First-principles data

Compound, Theory, Remark, Favored charge state with the Fermi energy at the gap centre [e]
I_S in free-standing monolayer 2H-WS2, r2SCAN+rVV10, a further charge may be stable, 1